DFT (r2SCAN) predicts that the (010) surface of Bi2Mn4O9 [C2/c] has a specific surface energy of 0.52 J/m^2.
r2SCAN+rVV10 predicts that the (022̄1) rhombohedral K₃SbTe₃Se surface [R3m] has a specific surface energy of 0.31 J/m^2.
DFT (r2SCAN) gives the (130) tetragonal CaCo₄N₄ surface [I4/m] a specific surface energy of 0.70 J/m^2.
DFT (r2SCAN) gives the (012̄) triclinic Ca₁₀Al₆Si₁₃N₃₀ surface [P1] (remark: may be polar) a specific surface energy of 1.60 J/m^2.
DFT (r2SCAN) predicts that the (213̄0) hexagonal NbWMn₄ surface [P6₃mc] has a specific surface energy of 2.43 J/m^2.
DFT (PBEsol) gives the (0001) surface of Zr5C4Sb [P63/mmc] a specific surface energy of 1.54 J/m^2.
DFT (r2SCAN) gives the (001) monoclinic Al₂SiO₅ surface [C2/c] a specific surface energy of 1.56 J/m^2.
DFT (r2SCAN) gives the (001) tetragonal NbPO₅ surface [P4₂/m] a specific surface energy of 0.56 J/m^2.
DFT (r2SCAN) predicts that the (11-1) surface of Si3B22C4 [Cm] (remark: may be polar) has a specific surface energy of 2.71 J/m^2.
r2SCAN+rVV10 gives the (110) tetragonal ScHg₂Sn surface [I4/mmm] (remark: perhaps lowered by a distortion) a specific surface energy of 0.75 J/m^2.
r2SCAN+rVV10 gives the (110) cubic YPtAuZn surface [F4̄3m] a specific surface energy of 1.05 J/m^2.
DFT (r2SCAN) predicts that the (112) face of tetragonal Zr₂(BO₄)(PO₄) [I4̄] has a specific surface energy of 0.56 J/m^2.
r2SCAN+rVV10 gives the (201) surface of AgSbSe [Pnma] (remark: perhaps lowered by a distortion) a specific surface energy of 0.40 J/m^2.
DFT (r2SCAN) predicts that the (011) surface of CsGeI3 [P212121] has a specific surface energy of 0.08 J/m^2.
DFT (PBEsol) gives the (111) tetragonal NiPd₂CuAu₄ surface [P4/mmm] a specific surface energy of 1.49 J/m^2.
DFT (r2SCAN) predicts that the (010) monoclinic LiBe₄P₃ surface [Cm] has a specific surface energy of 0.68 J/m^2.
DFT (r2SCAN) gives the (101̄1) hexagonal Co₂ZnB surface [P6̄m2] a specific surface energy of 1.95 J/m^2.
DFT (r2SCAN) gives the (010) surface of Zr2Ir3Pt3 [Pmmm] a specific surface energy of 2.73 J/m^2.
DFT (r2SCAN) gives the (010) surface of CoFeTe2 [Pc] a specific surface energy of 0.56 J/m^2.
DFT (r2SCAN) predicts that the (111) surface of ScIrTe [F-43m] has a specific surface energy of 1.31 J/m^2.
r2SCAN+rVV10 gives the (201) surface of Mg2ZrSe4 [Cmmm] a specific surface energy of 0.52 J/m^2.
r2SCAN+rVV10 gives the (101) tetragonal Cu₃In₃Ga₂P₂S₆ surface [P4̄2c] a specific surface energy of 0.72 J/m^2.
DFT (r2SCAN) gives the (11-22) surface of Mn3FeTe6 [P-31c] (remark: perhaps lowered by a distortion) a specific surface energy of 0.32 J/m^2.
DFT (r2SCAN) predicts that the (013) orthorhombic Ca₂RuSbO₇ surface [Imma] (remark: may be polar) has a specific surface energy of 1.42 J/m^2.